## the insertion of Al(GeH3) into H3Si-SiH2Cl
CCSD(T) at the basis limit results
insertion barrier relative to separated reactants: 27.25 kJ mol⁻¹
ΔrE: -121.53 kJ mol⁻¹

## sample 4 of the junction between amorphous Ti0.62(Si,Ge)0.38 and the underlying Si0.5Ge0.5 with one Se atom in an interstice of the film (site 1, coordination shell of 4 Ti, 2 Ge and 1 Si)
HSE06 + spin-orbit coupling results
segregation energy relative to the bulk: -1.96 eV
change in electron Schottky barrier height: 0.061 eV

## Si⁰ → Si²⁺ → O hop of P in Si(110)/SiO2 interface model E (entry 30, d_Si-Si = 2.35 Å, θ_Si-O-Si = 138°)
r2SCAN (VASP, on a learned potential's structure, mesh: 2) results
migration barrier: 0.61 eV

## P for Si in plane 1 (site 1, with 1 Ti, 1 Ge and 2 Si as neighbours) at a contact of amorphous Ti0.50(Si,Ge)0.50 on Si0.5Ge0.5, sample 3
r2SCAN (VASP, unrelaxed) results
segregation energy relative to the bulk: -1.07 eV
change in electron Schottky barrier height: -0.154 eV